formula, symmetry, case, theory, remark, formation energy [eV]
Be4NiSi, F-43m, "neutral Be-on-Si antisite, 24-atom cell, from the pure elements", DFT-PBE, -, -0.95
cubic BiAgCs₂F₆, "Fm3̄m, cubic", "neutral cesium monovacancy, 30-atom cell, chemical potentials of the pure elements", MACE-MPA-0 (machine-learned potential), -, 3.66
Li2IrReO6, R3, "neutral O interstitial, 40-atom cell, from the pure elements", RPBE, doubtful: it includes the strain energy of another functional's geometry, 2.38
monoclinic ordered Cd₀.₂Mg₀.₈S, "Cm, monoclinic", "neutral sulfur monovacancy (site 4 of 5), 30-atom cell, chemical potentials of the pure elements", AM05, -, 3.78
orthorhombic Co₈WNbTi₂, "Pmm2, orthorhombic", "neutral titanium monovacancy (next to 12 Co, 2 Ti and 2 W), 24-atom cell, chemical potentials of the pure elements", DFT-PBEsol, -, 3.44
hexagonal ordered Ge₀.₇₅Si₀.₂₅, "P6₃mc, hexagonal", "neutral germanium monovacancy (next to 1 Ge and 3 Si), 32-atom simulation cell, Ge-rich chemical potentials", DFT-PBEsol, doubtful: it includes the strain energy of another functional's geometry, 1.91
rhombohedral ordered InP₀.₅Sb₀.₅, "R3m, rhombohedral", "neutral phosphorus monovacancy, 28-atom cell, chemical potentials of the pure elements", DFT (LDA), doubtful: it includes the strain energy of another functional's geometry, 2.11
hexagonal ordered W₀.₂₅Mo₀.₇₅N, "P6̄m2, hexagonal", "neutral tungsten monovacancy, 32-atom cell, chemical potentials of the pure elements", DFT (LDA), doubtful: it includes the strain energy of another functional's geometry, 1.49
monoclinic ordered NiGe₀.₅Si₀.₅, "P2₁/m, monoclinic", "neutral nickel monovacancy (site 1 of 2), 32-atom cell, chemical potentials of the pure elements", DFT-PBEsol, doubtful: it includes the strain energy of another functional's geometry, 1.88
HfTaNb4N6, Pm, "neutral N vacancy (next to 1 Hf, 3 Nb and 2 Ta), 24-atom cell, from the pure elements", PET-MAD-S 1.6 (machine-learned potential), -, 2.17
trigonal ordered Mg₀.₅Cd₀.₅Te, "P3m1, trigonal", "neutral cadmium monovacancy, 36-atom cell, chemical potentials of the pure elements", PET-OMat-S (machine-learned potential), -, 2.33
graphite (C), P63/mmc, "neutral C vacancy (site 2 of 2), under +3% of biaxial strain in the (0001) plane, 48-atom cell, from the pure elements", rVV10, doubtful: the cell's symmetry or starting geometry may have kept it from a lower structure, 7.75